First-principles data

At the hybrid DFT (HSE06) level, S replacing N complexed with a N vacancy in wurtzite gallium nitride (net spin moment: 0 μB for charge +2, 1 μB for charge +1) (remark: the pair isn't bound at some charges; such barriers missed their lab check, and real ones can be far lower) shows an electron capture barrier from Marcus theory (initial charge state +2) of 0.00 eV, a classical hole-capture energy barrier from the crossing of the configuration-coordinate curves, initial charge +1 of 1.03 eV and a Marcus hole-capture barrier, q = +1 of 0.92 eV.

At the DFT (r2SCAN) level, an O atom (neighbours Ga at 1.84 Å (which has 4 O), Zn at 1.91 Å (4 O), In at 2.13 Å (5 O), In at 2.51 Å (6 O); 2.54 Å from the defect) at an O vacancy with one H 2.5 Å away (charge -1; as H on metal; the missing O was bonded to 2 In and 1 Ga; the metals nearest to the vacant site are In at 1.4 Å, Ga at 1.6 Å, In at 2.2 Å, In at 3.2 Å and In at 3.5 Å) in amorphous 10:1:1 indium-gallium-zinc oxide (remark: such values missed their lab check; a learned potential made the glass; metals trap two of the electrons, and in HSE06 such forms are almost never as stable as charge +1) shows a ¹⁷O C_Q of 4.13 MHz and an asymmetry parameter of the nuclear quadrupole interaction of 0.59.

According to r²SCAN+rVV10//rev-vdW-DF2, the reaction (CH3)2NNH2* → N(CH3)2* + NH2* on Ir(111) precovered with 1.9 hfac per nm² (1.61 nm² cell, hfac: hexafluoroacetylacetonate) (remark: the same calculation in rev-vdW-DF2 missed its lab check on clean surfaces' barriers; any barrier to entering the layer is left out) has a TS energy vs. gas-phase reactant of -2.15 eV.

According to DFT (r2SCAN), diffusion of the pair of substitutional P and a vacancy on Ni sites along the Σ7 (321)[-111] symmetric tilt grain boundary in CsCl-type NiAl (remark: not checked against measurements; a path might leave an antisite behind) has a lowest activation energy for migration along the boundary minus that in the bulk of -0.09 eV and a migration barrier in the easiest direction minus the bulk's, plus the segregation energy of -1.73 eV.

According to RPBE + Boltzmann transport, Pd3Be [Cmcm] (remark: the same calculation in r2SCAN missed its lab check) has a λa at 295 K, electron mean free path from (ρλ)_a/ρph,a of 23.4 nm, a λb at 295 K, electron mean free path from (ρλ)_b/ρph,b of 20.4 nm, a λc at 295 K, electron mean free path from (ρλ)_c/ρph,c of 17.5 nm, a current-weighted electron MFP along a at 295 K of 24.8 nm, a λe along b (current-weighted, T = 295 K) of 21.4 nm and a current-weighted average electronic mean free path in the c direction at 295 K of 18.6 nm.

According to HSE06 on r²SCAN geometries, an O atom (bonded to 1 In, 1 Ga and 2 Zn; 3.94 Å from the defect) at interstitial H (charge -1; as H on metal; nearest metals Ga at 1.7 Å, In at 1.9 Å, In at 2.3 Å, Zn at 3.2 Å and Ga at 3.5 Å) in amorphous In-Ga-Zn oxide (In:Ga:Zn = 3:1:2) (remark: such values missed their lab check; a learned potential made the glass; usually not the lowest form at this charge) has a ¹⁷O C_Q of -2.62 MHz.

According to hybrid DFT (HSE06), Pt at a substitutional site complexed with Se at a substitutional site in diamond cubic silicon [Fd-3m] (net spin moment: 0 μB for charge +2, 1 μB for charge +1) (remark: such values missed their lab check) has a 0 K emission peak width (FWHM) for capture of a CBM electron by the +2 charge state of 0.12 eV and an emission linewidth at 0 K for hole capture by the +1 charge state of 0.12 eV.

According to PBEsol ΔSCF on r²SCAN+rVV10 geometries, a C atom (in C2H3O2; bonded to 2 O and C) of the adsorbed product of the step OH* + AcOH → OAc* + H2O on surface-hydroxylated anatase TiO2(001) (4.7 OH_t/nm²) (adsorbate coverage of 0.78 per nm²) (remark: the real surface's full reconstruction is left out; the product may have lower forms; less sure, as electrons probably drifted into a level that the hole pulls down) has an EB(C 1s) (adsorbate-free surface E_vac = 0, calibrated to one experimental line) of 294.15 eV.

According to harmonic transition-state theory on RPBE//rev-vdW-DF2, the reaction Ru(cymene)(tmm)* → Ru(tmm)* + cymene* on Ru(0001) precovered with 10.1 H per nm² (1.59 nm² cell, cymene: p-cymene, tmm: trimethylenemethane) (remark: the search may have missed a lower arrangement of the layer; DFT didn't follow the whole path; may be too fast, as any rise to the separated fragments isn't counted; the reactant is unbound in this method, so this means little) has a log10(k1/s⁻¹), forward step, T = 200 °C of 4.3, a log10(k1/s⁻¹), forward step, T = 300 °C of 5.8 and a log10(k1/s⁻¹), forward step, T = 400 °C of 6.9.

At the DFT (r2SCAN) level, Ca impurity in niobium trialuminide (NbAl3) [I4/mmm] (rich limits from the elemental reference phases or the onset of spontaneous vacancy formation, neglecting secondary compound phases) (remark: this method missed its lab check) shows an equilibrium activation energy for diffusion by the Al vacancy mechanism, relative to its most stable site (Nb-rich limit) of 3.30 eV and an equilibrium Ea for Al-vacancy-assisted diffusion from the ground-state site, Al-rich of 5.68 eV.

At the RPBE//r²SCAN+rVV10 level, the etch step (*N)2SiF2 + Cl(g) → (*N)SiClF2 + *N• (Cl• breaking the Si-N back bond, from the Si side; once the site has reacted with 1 HF) on amorphous Si3N4 with 4.3 F and 4.3 NH per nm² (initial bond lengths at one Si site: Si–F 1.58 and 1.58 Å, Si–N 1.73 and 1.74 Å, cell area 1.16 nm²) (remark: r2SCAN+rVV10 missed its lab check on barriers; a barrierless path may exist; a higher saddle may lie on the way; a lower path may exist; any barrier to the etchant's arrival is left out; its edge-sharing tetrahedra may be unusually reactive; one patch of a glass that a learned potential made; one site of one small amorphous model; semilocal DFT tends to lower or remove radicals' barriers; the product is barely a minimum; the saddle covers only a later part of the step; the saddle covers only part of the step; the surface is metastable, as it has a lower form) shows a transition-state energy relative to the final state, ETS − EFS of 0.01 eV.

At the RPBE level, interstitial N in the Σ5 (310)[001] symmetric tilt GB of the L1_2 phase Al3Sc (one solute per 1.06 nm² of boundary area) (remark: not checked against measurements) shows a free-surface minus interface segregation energy per solute atom (Rice-Wang, negative = embrittling), with the most stable site on either fracture surface of -0.38 eV.

According to LC-ωPBE-D3(BJ)/SMD//B3LYP-D4, the aqueous cleavage of the Si-N bond of Si(OH)3-NHSi(NH2)3 (a cluster model of silicon nitride) by H3PO4 (3 further explicit waters, etchant at 1 mol/L, associative path) (remark: this method missed its lab check) has a ΔGRC relative to isolated reactants (T = 25 °C) of -21.0 kJ/mol, a Gibbs free energy of the first transition state (Si-O bond formation) relative to the separated reactants at 25 °C of 30.2 kJ/mol, a Gibbs free energy of the intermediate (adduct) relative to the separated reactants at 25 °C of -11.8 kJ/mol and a Gibbs free energy of the product complex relative to the separated reactants at 25 °C of -57.0 kJ/mol.

According to r²SCAN-D4//ωB97X-D3(BJ), the gas-phase protolysis Sn(CH3)3I + HI → Sn(CH3)2I2 + CH4 (remark: the same calculation in ωB97M-V missed its lab check on activation energies) has a 298 K activation enthalpy for the singlet channel measured from the separated-reactant asymptote of 61.3 kJ/mol.

At the r²SCAN-D4/SMD//B3LYP-D4 level, the cleavage of the Si–H bond in the silicon cluster model Si(SiH3)3–H by HF in aqueous solution (1 extra explicit H2O, 1 M etchant, direct path, no adduct) (remark: this method missed its lab check; the change with temperature is unreliable) shows a log10(k_Eyring/s⁻¹) per bond at 80 °C with 1 mol/L etchant of -8.9.

According to hybrid DFT (HSE06), Co on Si's site in 3C-SiC [F-43m] (3C polytype, charge 0, spin 1/2, about Cs symmetry, nucleus: Si with 4 C at 1.86 to 1.89 Å, 3.13 Å from the atom with the most spin) has a spin density integrated over the atom's Voronoi cell of 0.014 electrons, an atomic s spin population ρs (PAW sphere) of 0.003 electrons, a site-projected net spin of p character (PAW sphere) of 0.006 electrons and an integrated d spin density inside the atomic PAW sphere of 0.001 electrons.

According to r²SCAN+rVV10//rev-vdW-DF2, the reaction SiHCl3* → SiHCl2* + Cl* on Si-terminated NiSi2(111) precovered with 1.7 PF3 per nm² (A = 1.15 nm²) (remark: the same calculation in rev-vdW-DF2 missed its lab check on clean surfaces' barriers; an adsorbed state may be short-lived; DFT didn't follow the whole path) has a reverse activation barrier from the separately adsorbed products of 1.77 eV.

According to r²SCAN+rVV10, germanium and titanium co-doped tetragonal-phase ZrO2 (P42/nmc), at 6.25% and 6.25% of cation sites, respectively (fully relaxed, single Zr28Ge2Ti2O64 SQS) has a ρ of 5.939 g cm⁻³ and an effective IR-active phonon frequency of 224 cm⁻¹.

According to ωB97M-V//ωB97X-D3(BJ), the gas-phase dissociative electron attachment e⁻ + SeH(OSiMe3) → Se(OSiMe3)⁻ + H (remark: not checked against measurements) has a thermochemical threshold at 0 K of 0.92 eV.

At the r²SCAN-D4/SMD//B3LYP-D4 level, the aqueous cleavage of the Ga-O bond of Ga(OH)2(H2O)-OSi(OH)3 (a cluster model of a silicate of Ga) by H2O2 (keeping its O-O bond) (3 further explicit waters, etchant at 1 mol/L, a path on which the metal first binds the new group) (remark: this method missed its lab check; the change with temperature is unreliable; the metal has fewer neighbors than in many solids, so may react far more easily than its film; the metal may hold too few waters; ωB97M-V's barriers on metals are below measured ones; forms with a further bridge, which can be much lower, were left out) shows a log10(k_Eyring/s⁻¹) per bond at 80 °C with 1 mol/L etchant of 6.0.

According to DFT (r2SCAN), an O atom (bonded to 3 In and 1 Zn; 3.81 Å from the defect) at an O vacancy holding one H (charge -1; as H on metal; the missing O was bonded to 2 In and 1 Ga; nearest metals Ga at 1.6 Å, In at 1.7 Å, In at 2.4 Å, Zn at 3.3 Å and Zn at 3.7 Å) in amorphous In-Ga-Zn oxide (In:Ga:Zn = 5:1:6) (remark: such values missed their lab check; a learned potential made the glass; it may ionize in a larger cell; metals trap two of the electrons, and in HSE06 such forms are almost never as stable as charge +1) has a ¹⁷O C_Q of 1.83 MHz and an asymmetry parameter of the nuclear quadrupole interaction of 0.32.

At the DFT (r2SCAN) level, vacancy-mediated Ca diffusion in gold (Au) [Fm-3m] (Au-site substitutional–vacancy pair, vacancy also on the Au site) shows a Q_Bader(Ca), lowest-energy state of 1.42 e, a magnetic moment of Ca in the lowest-energy state of 0 μ_B, a ground-state relaxation volume of 1.0 Å^3 and a shortest Ca-Au distance in the lowest-energy state of 2.90 Å.

At the transition-state theory on HSE06-D3(BJ)//r²SCAN+rVV10 level, the reaction O-H* + ZnEt2 → O-ZnEt* + C2H6 (first ligand exchange) on chlorinated α-Al2O3(0001) with terminal Cl at 5.1 nm⁻² and bridging OH at 5.1 nm⁻² (surface supercell of 1.37 nm²) (remark: r2SCAN+rVV10 missed its lab check on barriers; a lower path may exist) shows a log10(k/s⁻¹) from the adsorbed state at 100 °C of 5.0, a log10(k/s⁻¹) from the adsorbed state at 200 °C of 6.7, a log10(k/s⁻¹) from the adsorbed state at 300 °C of 7.8 and a log10(k/s⁻¹) from the adsorbed state at 400 °C of 8.6.

According to LAK on r²SCAN geometries, a Ga atom (bonded to 4 O; 2.51 Å from the defect) at interstitial H (charge -1; as H on metal; nearest metals Ga at 1.5 Å, Ga at 2.5 Å, Ga at 2.8 Å, Ga at 3.0 Å and Ga at 3.1 Å) in a-Ga-Zn-O (cation ratio Ga:Zn = 2:1) (remark: such values missed their lab check; a learned potential made the glass; usually not the lowest form at this charge) has a C_Q(⁷¹Ga) of -7.4 MHz.

At the PBEsol ΔSCF on r²SCAN+rVV10 geometries level, a Hf atom (in C16H41HfN4; bonded to 4 N, and to O of the surface) of reacted Hf(NEt2)4 (turned into C16H41HfN4 (with H from the slab, on O)) on hydroxylated monoclinic HfO2(-111), with 2.3 terminal OH and 2.3 bridging OH per nm² (coverage 0.57 per nm²) (remark: its lab check passed, but had no case like this; other products may be lower; less sure for a transition metal in a compound) shows a ΔEB(Hf 4f7/2) relative to the substrate line of -1.21 eV.

At the DFT (r2SCAN) level, N on P's site next to Si on Ga's site in zinc-blende GaP [F-43m] (charge -1, Cs symmetry, local vibrational mode: the 4th highest of 8, in a phonon gap) (remark: its lab check passed, but had no case like this) shows a Δω_harm (²⁸Si→³⁰Si at defect Si) of -2.1 cm⁻¹.

At the HSE06 on r²SCAN geometries level, an H atom (of a hydroxyl; nearest O at 0.971 and 2.59 Å; its O has Zn at 2.04 Å (which has 4 O), Ga at 2.13 Å (6 O), In at 2.47 Å (5 O)) at interstitial H (charge -1; as a hydroxyl; nearest metals Zn at 2.4 Å, Ga at 2.4 Å, In at 2.7 Å, Zn at 2.8 Å and Zn at 2.8 Å) in amorphous 1:3:2 indium-gallium-zinc oxide (remark: such values missed their lab check, which had only other elements; a learned potential made the glass; metals trap two of the electrons, and in HSE06 such forms are almost never as stable as charge +1) shows a C_Q (e²qQ/h) of ²H of 0.292 MHz and an asymmetry parameter of the nuclear quadrupole interaction of 0.04.

At the DFT (r2SCAN) level, diffusion of the interstitial H along the coincidence interface of RuAl(110) with N-terminated TiN(111) (13:21 surface unit cells, twist angle 11.3°, in-plane strain in TiN of 1.7% and -1.2%) (remark: this method missed its lab check; an idealized interface) shows a ΔE_seg (reference: same defect in bulk RuAl, negative = segregation favored) of -0.26 eV.

At the HSE06//r²SCAN+rVV10 level, HCl-adsorbed GaAs(110) (surface density 8.9 HCl nm⁻², no preadsorbed species) (cell area 1.35 nm²) (remark: a rebuilt layer, which a real surface needn't reach; r2SCAN+rVV10 missed its lab check on level shifts) shows an E_VBM − E_vac for the upper half of the slab of -5.77 eV and an E_LUMO − E_vac for the upper half of the slab of -3.72 eV.

At the PBEsol ΔSCF on HSE06 geometries level, a Zr atom (bonded to 7 O at 1.99 to 2.35 Å; 2.0 Å from the defect's centre; 2.4 Å into the amorphous ZrO2 from the interface) at an O vacancy (charge +2; 4.2 Å into the amorphous ZrO2 from the interface) in a stack of amorphous ZrO2 on amorphous Al2O3 (remark: atoms' shifts narrowly missed their lab check; one small model of the interface; includes a wider rearrangement of the stack; atoms move off their sites) shows a Zr 3d chemical shift from the average binding energy in the bulk-like region of the amorphous ZrO2 in the absence of the defect of 0.52 eV, a zirconium 3d chemical shift excluding final-state screening, referred to the average photoemission line inside the amorphous ZrO2 film without the defect of 0.53 eV and a total minus initial-state Zr 3d BE shift, both measured from the mean line inside the amorphous ZrO2 with the defect absent of -0.01 eV.

According to RPBE ΔSCF on r²SCAN+rVV10 geometries, an N atom (bonded to 2 C and Hf; one of 2 alike) of intact adsorbed Hf(NMe2)4 on clean Pt(111) surface (adsorbate coverage of 0.94 per nm²) (remark: its lab check passed, but had no case like this) has an EB(N 1s) (EF = 0, calibrated to one experimental line) of 397.42 eV.

According to DFT (r2SCAN), an O atom (bonded to 2 Ga and 1 Zn; 2.94 Å from the defect) at an O vacancy holding one H (charge -1; as H on metal; the missing O was bonded to 1 Ga and 3 Zn; nearest metals Zn at 1.7 Å, Zn at 1.9 Å, Ga at 2.2 Å, Zn at 2.6 Å and Ga at 3.2 Å) in a-Ga-Zn-O (cation ratio Ga:Zn = 1:1) (remark: not checked against measurements; a learned potential made the glass; metals trap two of the electrons; without the cell's charged background, about 0.2 eV higher per unit of positive charge; with the core hole its sign may differ) has an initial-state ΔBE(O 1s) vs. the O mean in the defect-free film of -0.47 eV and an initial-state chemical shift of the O 1s XPS binding energy from the same atom's defect-free value of -0.15 eV.